According to HISS, an N dangling bond (backed by three Ga) with added F near the interface of SiO2 on the polar faces of GaN (1.0 Å into the GaN from interface 2, the N face, (000-1), of GaN against SiO2) (remark: one site in one model; the site was built around H, so may be tight; a lower structure may be missing; the passivant doesn't stay bonded at the defect; the defect moves or rebonds away from this site; not checked against measurements) has a ΔE_rxn for passivation at E_F = (E_C + E_V)/2 of GaN (molecular F2 reservoir, negative = exothermic) of -1.32 eV and a passivation reaction energy (negative if exothermic) from HF, releasing 1/2 H2, Fermi level at mid-gap of GaN of 1.72 eV. According to r2SCAN, an O vacancy with added F near the interface of amorphous La2O3 on amorphous SiO2 (1.8 Å into the amorphous La2O3 from interface 1) (remark: one site in one model; the defect moves or rebonds away from this site; a lower structure may be missing; includes a wider rearrangement of the stack; not checked against measurements) has a DFT reaction energy of passivation against F2 molecules, E_F at mid-gap in amorphous La2O3 (negative values exothermic) of -4.77 eV and a DFT reaction energy of HF passivation with 1/2 H2 by-product, E_F at mid-gap in amorphous La2O3 (negative values exothermic) of -1.95 eV. At the HISS level, V_As + F near the Al2O3/In0.5Ga0.5As(001) interface with cation termination (2.0 Å below interface 1 on the In0.5Ga0.5As side, top Al2O3/cation-terminated In0.5Ga0.5As(001) interface) (remark: one site in one model; includes a wider rearrangement of the stack; not checked against measurements) shows a ΔE_rxn for passivation at E_F = (E_C + E_V)/2 of In0.5Ga0.5As (molecular F2 reservoir, negative = exothermic) of -3.67 eV and a passivation reaction energy (negative if exothermic) from HF, releasing 1/2 H2, Fermi level at mid-gap of In0.5Ga0.5As of -0.63 eV.